Calculated properties

## BaCl2 (space group I41/amd)
r2SCAN+rVV10 results
calculated density: 2.60 g/cc
energy relative to the most stable decomposition products: 188 meV atom⁻¹
cohesive energy: 4.46 eV/atom
expt.: BaCl2 (Pnma): density = 3.856 g/cm³ (listed as specific gravity), cohesive energy = 304.6 kcal/mol

## iron(II) oxide (FeO) (space group I4₁/acd)
r2SCAN+U results
calculated density: 4.95 g/cc
energy relative to the most stable decomposition products: 63 meV atom⁻¹
expt.: FeO (wuestite, Fm-3m): density = 6 g/cm³

## Mn4AlSnGe (space group P4/nmm)
r2SCAN meta-GGA results
calculated density: 6.52 g/cc
energy relative to the most stable decomposition products: 76 meV atom⁻¹
total DOS at the Fermi energy: 0.40 per eV per atom

## MgMnFeS₃ (space group Cc)
r2SCAN+rVV10 results
calculated density: 3.06 g/cc
energy relative to the most stable decomposition products: 60 meV atom⁻¹
cohesive energy: 4.29 eV/atom

## lanthanum dialuminide (LaAl₂) (space group Imma)
r2SCAN meta-GGA results
calculated density: 4.15 g/cc
energy relative to the most stable decomposition products: 31 meV atom⁻¹
cohesive energy: 4.22 eV/atom
total DOS at the Fermi energy: 0.57 per eV per atom
expt.: LaAl2 (Fd-3m): density = 4.74 g/cm³ (X-ray density)

## Zn₂PdIrS₅ (space group P1)
r2SCAN+rVV10 results
calculated density: 5.94 g/cc
energy relative to the most stable decomposition products: 127 meV atom⁻¹
cohesive energy: 4.01 eV/atom

## Sr₂FeAuS₄ (space group Pmc2₁)
r2SCAN meta-GGA results
calculated density: 4.44 g/cc
cohesive energy: 4.31 eV/atom

## ScTiPt2 (space group I4/mmm)
r2SCAN meta-GGA results
calculated density: 12.03 g/cc
energy relative to the most stable decomposition products: 80 meV atom⁻¹
cohesive energy: 6.11 eV/atom
total DOS at the Fermi energy: 0.68 per eV per atom

## Bi₄Sn₂Te₉ (space group C2/m), without spin polarization
r2SCAN+rVV10 results
calculated density: 7.24 g/cc
cohesive energy: 2.89 eV/atom
total DOS at the Fermi energy: 0.241 per eV per atom

## Ti₂CuSn (space group I4/mmm)
r2SCAN meta-GGA results
calculated density: 6.92 g/cc
energy relative to the most stable decomposition products: 26 meV atom⁻¹
cohesive energy: 4.42 eV/atom
total DOS at the Fermi energy: 0.29 per eV per atom

## B₁₂OS (space group R3m)
r2SCAN+rVV10 results
calculated density: 2.64 g/cc
energy relative to the most stable decomposition products: 57 meV atom⁻¹
cohesive energy: 6.31 eV/atom

## WGa9 (space group P4/mmm)
r2SCAN meta-GGA results
calculated density: 6.75 g/cc
energy relative to the most stable decomposition products: 219 meV atom⁻¹
cohesive energy: 3.18 eV/atom
total DOS at the Fermi energy: 0.47 per eV per atom

## zinc tin nitride (ZnSnN₂) (space group Pmc2₁)
r2SCAN meta-GGA results
calculated density: 6.55 g/cc
energy relative to the most stable decomposition products: -70 meV atom⁻¹
cohesive energy: 3.67 eV/atom

## ScInN (space group P3m1)
r2SCAN meta-GGA results
calculated density: 6.18 g/cc
energy relative to the most stable decomposition products: 373 meV atom⁻¹
cohesive energy: 4.82 eV/atom
total DOS at the Fermi energy: 0.42 per eV per atom

## Fe₄Pd (space group I4/mmm)
r2SCAN meta-GGA results
calculated density: 8.68 g/cc
energy relative to the most stable decomposition products: 11 meV atom⁻¹
cohesive energy: 4.60 eV/atom
total DOS at the Fermi energy: 0.53 per eV per atom

## Al2VO4 (space group P4122)
r2SCAN+U results
calculated density: 4.19 g/cc

## NbFeSi (space group Pnma)
DFT (PBEsol) results
calculated density: 7.44 g/cc
total DOS at the Fermi energy: 0.84 per eV per atom

## AgGa (space group Pm-3m), without spin polarization
r2SCAN+rVV10 results
calculated density: 8.69 g/cc
cohesive energy: 2.97 eV/atom
total DOS at the Fermi energy: 0.335 per eV per atom

## Mn₂AlGe₂ (space group P4/mmm)
r2SCAN meta-GGA results
calculated density: 6.07 g/cc
energy relative to the most stable decomposition products: 84 meV atom⁻¹
cohesive energy: 3.67 eV/atom
total DOS at the Fermi energy: 0.38 per eV per atom

## Sc5Pd2Sb (space group I4/mcm)
DFT (PBEsol) results
calculated density: 5.69 g/cc
energy relative to the most stable decomposition products: 34 meV atom⁻¹
total DOS at the Fermi energy: 0.59 per eV per atom

## NiZn₂Al (space group Pm)
r2SCAN meta-GGA results
calculated density: 6.77 g/cc
energy relative to the most stable decomposition products: 68 meV atom⁻¹
cohesive energy: 3.09 eV/atom
total DOS at the Fermi energy: 0.34 per eV per atom

## FeScAlCrTe₆ (space group Cm)
r2SCAN+rVV10 results
calculated density: 5.43 g/cc
energy relative to the most stable decomposition products: 105 meV atom⁻¹
cohesive energy: 3.69 eV/atom

## BaAu₃GaS₄ (space group C2/c)
r2SCAN meta-GGA results
calculated density: 6.44 g/cc
energy relative to the most stable decomposition products: 42 meV atom⁻¹
cohesive energy: 3.84 eV/atom

## YCo (space group Pnma)
r2SCAN meta-GGA results
calculated density: 5.84 g/cc
energy relative to the most stable decomposition products: 24 meV atom⁻¹
cohesive energy: 4.52 eV/atom
total DOS at the Fermi energy: 0.57 per eV per atom

## IrWSe₅ (space group P-3m1)
r2SCAN+rVV10 results
calculated density: 8.81 g/cc
energy relative to the most stable decomposition products: 321 meV atom⁻¹
cohesive energy: 4.35 eV/atom
total DOS at the Fermi energy: 0.49 per eV per atom

## La₃Ti₂N₆ (space group I4/mmm)
r2SCAN meta-GGA results
calculated density: 6.19 g/cc
energy relative to the most stable decomposition products: -62 meV atom⁻¹
cohesive energy: 6.17 eV/atom
total DOS at the Fermi energy: 0.24 per eV per atom

## InCmO₃ (space group R3c)
r2SCAN meta-GGA results
calculated density: 9.68 g/cc
energy relative to the most stable decomposition products: 38 meV atom⁻¹
cohesive energy: 5.58 eV/atom

## SnGe₂Sb (space group R-3m)
r2SCAN+rVV10 results
calculated density: 5.62 g/cc
energy relative to the most stable decomposition products: 68 meV atom⁻¹
cohesive energy: 3.54 eV/atom
total DOS at the Fermi energy: 0.04 per eV per atom

## VAu₅BeSb₃ (space group P4/mmm)
r2SCAN+rVV10 results
calculated density: 11.05 g/cc
energy relative to the most stable decomposition products: 251 meV atom⁻¹
cohesive energy: 3.49 eV/atom
total DOS at the Fermi energy: 0.51 per eV per atom

## AgSbTe3 (space group C2/m)
HSE06+D3 results
calculated density: 7.38 g/cc

## NaZnAl₂N₃ (space group C2/m)
r2SCAN meta-GGA results
calculated density: 3.46 g/cc
energy relative to the most stable decomposition products: 101 meV atom⁻¹
cohesive energy: 4.33 eV/atom

## AuSb₄P₅ (space group P1)
r2SCAN+rVV10 results
calculated density: 5.63 g/cc
energy relative to the most stable decomposition products: 47 meV atom⁻¹
cohesive energy: 3.26 eV/atom
total DOS at the Fermi energy: 0.07 per eV per atom